Mg2Sc2Ag3 (space group R-3m), (0001) surface plane, 21.3 Å thick film; vdW-DF; vacuum work function: 3.14 eV
Fe2CoNi2 (space group R-3m), (10-11) surface plane, 8.6 Å thick film; r2SCAN+rVV10; vacuum work function: 4.64 eV
Ni5AsTe2 (space group I4/mmm), sheet, 3-layer; r2SCAN+D3(BJ); vacuum work function: 4.25 eV
SrMg2Pt (space group Cmcm), (001) surface plane, 16.2 Å thick film; DFT-LDA; vacuum work function: 3.33 eV
Pd2Sn3 (space group P63/mmc), (0001) surface plane, 13.0 Å thick film; WC; vacuum work function: 4.09 eV
NiGe (nickel germanide) (space group P4/nmm), (001) surface plane, 4.8 Å thick film; DFT (PBEsol) (remark: doubtful: the k-mesh, or the interpolation on it, may be too coarse); vacuum work function: 4.54 eV
CoPt4Ni4 (space group I4/mmm), (100) surface plane, 11.9 Å thick film; DFT (r2SCAN); vacuum work function: 4.75 eV
Ta4W, (100) film, parent-cubic {210} orientation, thickness of about 7 Å, with replacement of the outermost tantalum by niobium; rMS-RPBEl; vacuum work function: 3.76 eV
Sn2HgBi2 (space group P-1), (001) surface plane, 11.5 Å thick film; hybrid DFT (HSE06); vacuum work function: 4.14 eV
TiNbMo (space group P3m1), (11-20) surface plane, 4.5 Å thick film; r2SCAN+D3(BJ)-ATM+SOC; vacuum work function: 4.41 eV
YNi4Ga2Al (space group R-3m), (11-20) surface, 6.0 Å film; DFT (PBEsol); vacuum work function: 4.51 eV
RuCuAl3 (space group I4mm), (110) surface, 8.8 Å film; DFT-LDA; vacuum work function: 4.49 eV
Sr2Au (space group Pnnm), (001) surface plane, 6.7 Å thick film; hybrid DFT (HSE06); vacuum work function: 2.71 eV
Co3Si (space group Pm-3m), (111) surface plane, 11.9 Å thick film; DFT (PBEsol); vacuum work function: 4.95 eV
CoPdNi (space group C2/m), (100) surface, 15.9 Å film; DFT (r2SCAN); vacuum work function: 4.59 eV
ZrTe2 (space group P63mc), sheet, 1 layer; SOGGA (remark: doubtful); vacuum work function: 4.85 eV
Ag3Cu (space group P4/nmm), (100) surface, 8.5 Å film; DFT-LDA; vacuum work function: 4.43 eV
HfMoSn2Se8 (space group C2/m), sheet, 2-layer; rVV10 (remark: not the ground state; doubtful: the cells may differ in a second way, such as a distortion that only some of them made, so their differences needn't come from the stated change); vacuum work function: 5.69 eV
PdZrMoSe6 (space group Cm), sheet, 2-layer; HSE06+D3(BJ) (remark: doubtful); vacuum work function: 5.77 eV
Mg2Rh3In (space group Cmmm), (010) surface plane, 13.2 Å thick film; r2SCAN+D3(BJ); vacuum work function: 4.35 eV
LaAu3Al3, (100) film, slab thickness of about 9 Å, indexed in the ordered cell, Al atoms nearest the surface replaced with Ga; DFT (PBEsol); vacuum work function: 4.08 eV
TiSbSe4, neutral antimony monovacancy in a sheet, periodic cell with 36 atoms; HISS; vacuum work function: 5.85 eV
WIr, (110) film, about 8 Å thick, with Rh for the outermost Ir; DFT (PBEsol); vacuum work function: 4.36 eV
Mo2CoNi2Si4 (space group P-3m1), (10-10) surface plane, 9.8 Å thick film; DFT-LDA; vacuum work function: 4.82 eV
LaRhGe (space group C2/m), (110) surface plane, 8.2 Å thick film; hybrid DFT (HSE06); vacuum work function: 4.00 eV
Ta11Nb (space group Cmmm), (010) surface plane, 13.9 Å thick film; r2SCAN+SOC; vacuum work function: 4.84 eV
MgZrPd2, (110) film, about 9 Å thick; DFT (r2SCAN); vacuum work function: 3.91 eV
YbRu2Si2 (space group I4/mmm), (100) surface plane, 6.2 Å thick film; DFT (PBEsol); vacuum work function: 4.39 eV
Y3Pt2Si3 (space group Cmcm), (110) surface plane, 7.8 Å thick film; DFT (r2SCAN); vacuum work function: 3.29 eV
CaPtAl (space group Pbcm), (010) surface, 7.5 Å film; DFT (PBEsol); vacuum work function: 3.38 eV
Mg3PdZn (space group C2/m), (001) surface, 11.3 Å film; HSEsol; vacuum work function: 3.68 eV
Sc3Zr2N4 (space group R-3m), (10-11) surface plane, 8.3 Å thick film; r2SCAN+SOC; vacuum work function: 3.66 eV